Calculated properties

| formula | space group | method | lowest zone-center optical phonon frequency (negative if imaginary) [cm^-1] |
|---|---|---|---|
| orthorhombic AlFe$_{2}$Pt$_{3}$ | Cmmm | EAM (force field) | 75.21 |
| Ca2Ge3O8 | C2/m | PBEsol | 138.0 |
| tetragonal Fe$_{4}$Ge$_{6}$Hf | I-42m | PBEsol | 63.36 |
| monoclinic AsSc$_{5}$Te$_{5}$ | C2/m | PET-OMat-S (machine-learned potential) | 54.62 |